Simulation summary

Within DFT (LDA), a neutral N interstitial defect in B1 yttrium monosulfide (supercell of 32 atoms) is found to have an electronic density of states near the Fermi level (within about 0.4 eV) of 0.419 states/eV per atom.